Calculations on Na1 O4 Rb3 Ti1(001) surface in No. 14 (Rb termination above O, Rb and RbNa) with DFT-r2SCAN yield a surface energy γ of 0.34 J/m^2.